Calculated properties

Compound	Symmetry	Case	Method	Remark	Result	observed
Mg2SiO4	P-3m1	Zn substituting for Mg (site 2 of 2), 1 in 12	DFT-r2SCAN	-	calculated largest energy gap near the Fermi level 5.056 eV; calculated energy separation between the highest filled and lowest empty states 5.056 eV	undoped Mg2SiO4 (forsterite, Pnma): band gap 8.8 eV
orthorhombic Sr₂ZnPAs	Cmc2₁, orthorhombic	(100)-oriented surface, 8.4 Å film	HISS	doubtful: it includes the strain energy of another functional's geometry	surface energy 0.93 J/m2	-
VPt₂SSe₅	-	2D slab	DFT-HSE06	doubtful	electron affinity 4.76 eV	-
rhombohedral InGa₃AsSb₃	R3m, rhombohedral	neutral Hᵢ center, 32-atom cell	HISS	-	mean density of states in a window of roughly ±0.4 eV centred on EF 0.091 states/eV per atom	-
tetragonal Co₃Si	I4/mcm, tetragonal	-	DFT-PBEsol	-	magnetic moment 0.42 Bohr magnetons per atom	-
RbNaTlBi	-	slab cut parallel to the (112̄0) plane, about 11 Å thick (on the ordered crystal's own axes), with In for the outermost Na	DFT (LDA)	-	ionization potential 3.68 eV	-
hexagonal TiBiSe₂	P6̄m2, hexagonal	-	SevenNet-l3i5 (machine-learned potential)	-	C44 5.32 GPa; polycrystalline Poisson's ratio ν (Hill average) 0.347	-
hexagonal Sr₂NiZn₂P₃	P6₃/mmc, hexagonal	Ba(Sr) center, 1 in 12	DFT-PBEsol	-	mean density of states in a window of roughly ±0.4 eV centred on EF 0.375 states/eV per atom; largest local spin magnetic moment μ_spin 0.040 μB	-
W3MoS3Se5	Pm	neutral S interstitial, 24-atom cell	r2SCAN+D3(BJ)	-	greatest distance moved by any host atom 1.730 Å	-
double perovskite Sr₂InReO₆	-	-	DFT-HSE06	-	closest atom–atom distance 1.934 Å	-
TiPd4	I4/m	neutral Ti vacancy, 30-atom cell	BEEF-vdW	-	mean density of states in a window of roughly ±0.4 eV centred on EF 0.836 states/eV per atom	-
tetragonal NbNi₂Al₅	I4/mmm, tetragonal	(100)-oriented surface, 5.9 Å film	r2SCAN+rVV10	-	WF 4.53 eV	-
Hf6NO	R-3	neutral Hf vacancy, 32-atom cell	OFR2	-	mean density of states in a window of roughly ±0.4 eV centred on EF 0.620 states/eV per atom	-
VRu3	P63/mmc	(10-10) surface, 14.0 Å film	DFT-r2SCAN	-	mean nearest-neighbor separation 2.581 Å; separation of the film's two opposite outermost atomic planes 12.28 Å; closest atom–atom distance 2.531 Å	-
rhombohedral Ca₂Rh₃P	R3̄m, rhombohedral	-	r2SCAN+SOC	-	mean density of states in a window of roughly ±0.4 eV centred on EF 0.470 states/eV per atom	-
orthorhombic SnGe₃Si	Imm2, orthorhombic	neutral V(Si) center (site 1 of 2), 30-atom cell	DFT-r2SCAN	-	mean outward relaxation of the nearest neighbours around the defect -0.094 Å; greatest distance moved by any host atom 0.206 Å	-
monoclinic CsRbAg₆Se₄	Cm, monoclinic	-	DFT-HSE06	-	E_form -0.53 eV/atom	-
orthorhombic CaN₆	Fddd, orthorhombic	-	r2SCAN+rVV10	-	calculated largest energy gap near the Fermi level 3.906 eV; calculated energy separation between the highest filled and lowest empty states 3.906 eV	-
triclinic PdPt₃Te₇Se	P1, triclinic	-	DFT-PBEsol	doubtful: differences from other cells or methods may come from unequal k-meshes, smearings or other settings	polycrystalline shear modulus in the Voigt-Reuss-Hill approximation 32.93 GPa; Hill Young's modulus EH 89.45 GPa	-
hexagonal MnPt₃	P6₃/mmc, hexagonal	(0001)-oriented surface, 4.5 Å film	DFT-PBEsol	-	magnetic moment 1.07 Bohr magnetons per atom	-
tetragonal NaAlSe₂	I4/mcm, tetragonal	(100)-oriented surface, 3.8 Å film	HISS	-	ionization potential 6.88 eV	-
Zr3SSe3Te2	P3m1	As substituting for Te (site 1 of 2), 1 in 8	HSE12s	-	mean density of states in a window of roughly ±0.4 eV centred on EF 0.126 states/eV per atom	-
tetragonal Cd₂SnGeAs₄	I4̄2m, tetragonal	(100)-oriented surface, 5.9 Å film	DFT-r2SCAN	-	electron affinity 4.73 eV	-
HfRhAs	-	slab cut parallel to the (101̄0) plane, about 11 Å thick (on the ordered crystal's own axes), with Ti for the outermost Hf	DFT-r2SCAN	-	mean density of states in a window of roughly ±0.2 eV centred on EF 0.612 states/eV per atom	-
cubic PdAsS	P2₁3, cubic	Te(S) center, 1 in 8	DFT-PBEsol	-	substitution energy 0.72 eV	-
A-type Y2O3	P-3m1	Er substituting for Y, 1 in 12	DFT-r2SCAN	doubtful	substitution energy 0.63 eV	-
In7GaSe6S2	Pm	Cl substituting for S (site 2 of 2), 1 in 4	SG4	doubtful: it includes the strain energy of another functional's geometry	substitution energy 0.52 eV	-
rhombohedral ThCdNAs	R3̄m, rhombohedral	P(N) center, 1 in 8	DFT-HSE06	doubtful: it includes the strain energy of another functional's geometry	substitution energy 1.89 eV	-
FeCoPd4Ni10	C2/m	-	DFT-HSE06	doubtful: it includes the strain energy of another functional's geometry	E_form -0.08 eV/atom	-
HgZnSSe	Pm	-	DFT-r2SCAN	-	E_form -0.55 eV/atom	-
orthorhombic Zr₃Ti₃V₄Si₆	Amm2, orthorhombic	neutral vanadium self-interstitial, 32-atom cell, from the pure elements	rev-vdW-DF2	doubtful: it includes the strain energy of another functional's geometry	ΔEf 2.11 eV	-
orthorhombic ScTaCo₂Bi₂	Pmn2₁, orthorhombic	(010)-oriented surface, 8.6 Å film	DFT-HSE06	-	electron affinity 3.81 eV	-